Calculations on an unsupported 4-cation-layer (101) slab cleaved from ferroelectric o-ZrO2 (Pca21) (polar axis c, bare) with r2SCAN+rVV10 (remark: not checked against measurements; includes the effect of the field from its faces' net charge; it may have no barrier to the lower form; only metastable) yield an E − E_min (E_min: lowest energy found for this film) of 109 meV per cation.
Calculations on a free-standing (110) film of 10 cation layers cut from rock salt (Fm-3m) GaN (bare) with r2SCAN+rVV10 (remark: not checked against measurements; it may have no barrier to the lower form; only metastable) yield an E − E_min (E_min: lowest energy found for this film) of 185 meV per cation.
With r2SCAN+rVV10, we obtain for a free-standing (110) slab of tetragonal (P42/nmc) Hf0.5Zr0.5O2 with 6 cation layers (indexed on a 3.6 × 3.6 × 5.2 Å cell, Hf and Zr in alternate planes, at -1.5% biaxial strain, bare) (remark: not checked against measurements; it may have no barrier to the lower form; only metastable) an E − E_min (E_min: lowest energy found for this film) of 148 meV per cation.